First-principles data

## Lu2W2C3 (space group C2/m)
r²SCAN results
mean distance from the W site to its 4 nearest neighbours: 2.090 Å